formula, symmetry, theory, result
CaMo2O4, Cmcm, r²SCAN+U, average Bader charge of Ca 1.57 e; average Bader charge of Mo 1.91 e; average Bader charge of O -1.35 e
Ta2Nb4W intermetallic, P-1, r2SCAN meta-GGA, average Bader charge of Ta 0.03 e; average Bader charge of Nb 0.18 e; average Bader charge of W -0.77 e
Tb3Si2S8I, C2/c, r2SCAN meta-GGA, average Bader charge of Tb 2.00 e; average Bader charge of Si 2.73 e; average Bader charge of S -1.36 e; average Bader charge of I -0.59 e
cesium titanium chloride (CsTi2Cl7), P21/m, r²SCAN+U+rVV10, average Bader charge of Cs 0.89 e; average Bader charge of Ti 1.91 e; average Bader charge of Cl -0.67 e
La2Cu2Sn3 intermetallic, Cmcm, r2SCAN meta-GGA, average Bader charge of La 1.40 e; average Bader charge of Cu -0.27 e; average Bader charge of Sn -0.75 e
L10 NiZn, -, r2SCAN meta-GGA, average Bader charge of Ni -0.23 e; average Bader charge of Zn 0.23 e
Sr3PdAg2 intermetallic, Pnma, r2SCAN meta-GGA, average Bader charge of Sr 1.28 e; average Bader charge of Pd -1.27 e; average Bader charge of Ag -1.29 e
C4H14Cl2N2OV, C2/c, r²SCAN+rVV10, average Bader charge of N -1.14 e; average Bader charge of H 0.10 e; average Bader charge of V 1.93 e; average Bader charge of C 0.29 e; average Bader charge of O -0.84 e; average Bader charge of Cl -0.67 e
Sc8CP3S4, R-3m, r2SCAN meta-GGA, average Bader charge of Sc 1.71 e; average Bader charge of C -2.23 e; average Bader charge of P -1.84 e; average Bader charge of S -1.48 e
F2H2NP, P21/c, r²SCAN+rVV10, average Bader charge of P 2.34 e; average Bader charge of N -1.60 e; average Bader charge of H 0.47 e; average Bader charge of F -0.84 e
HfRh6Ge4, P-6m2, r2SCAN meta-GGA, average Bader charge of Hf 1.85 e; average Bader charge of Rh -0.51 e; average Bader charge of Ge 0.30 e
WPd2Pt3 intermetallic, Cmmm, r2SCAN meta-GGA, average Bader charge of W 1.38 e; average Bader charge of Pd -0.07 e; average Bader charge of Pt -0.41 e
Sr3La2Pt4Zn2 intermetallic, P-3m1, r²SCAN+rVV10, average Bader charge of Sr 1.38 e; average Bader charge of La 1.08 e; average Bader charge of Pt -1.61 e; average Bader charge of Zn 0.07 e
Cs4O19S4V2, P-1, r2SCAN meta-GGA, average Bader charge of Cs 0.94 e; average Bader charge of V 2.28 e; average Bader charge of S 4.02 e; average Bader charge of O -1.28 e
PbCr5Se8, C2/m, r2SCAN meta-GGA, average Bader charge of Pb 0.69 e; average Bader charge of Cr 1.25 e; average Bader charge of Se -0.86 e
ordered Rb0.5K0.375Li0.125Br, R-3m, r²SCAN+rVV10, average Bader charge of Rb 0.83 e; average Bader charge of K 0.83 e; average Bader charge of Li 0.94 e; average Bader charge of Br -0.84 e
KTlCu2Br4, I222, r²SCAN+rVV10, average Bader charge of K 0.85 e; average Bader charge of Tl 0.68 e; average Bader charge of Cu 0.45 e; average Bader charge of Br -0.60 e
CrSSe, P63mc, r²SCAN+rVV10, average Bader charge of Cr 1.22 e; average Bader charge of Se -0.50 e; average Bader charge of S -0.71 e
VRhPd2 intermetallic, Pmmn, r2SCAN meta-GGA, average Bader charge of V 1.28 e; average Bader charge of Rh -0.43 e; average Bader charge of Pd -0.43 e
technetium aluminum germanide (TcAlGe), I4mm, r2SCAN meta-GGA, average Bader charge of Tc -1.41 e; average Bader charge of Al 1.90 e; average Bader charge of Ge -0.49 e
samarium(III) oxyiodide, P4/nmm, r²SCAN+rVV10, average Bader charge of Sm 2.10 e; average Bader charge of O -1.39 e; average Bader charge of I -0.71 e
K3Ca2USe6, C2/m, r²SCAN+rVV10, average Bader charge of K 0.80 e; average Bader charge of Ca 1.50 e; average Bader charge of U 2.05 e; average Bader charge of Se -1.24 e
LaAg4Zn2 intermetallic, I4/mmm, r2SCAN meta-GGA, average Bader charge of La 1.52 e; average Bader charge of Ag -0.46 e; average Bader charge of Zn 0.16 e
LaPt2Au10 intermetallic, Fmmm, r2SCAN meta-GGA, average Bader charge of La 1.87 e; average Bader charge of Pt -0.23 e; average Bader charge of Au -0.14 e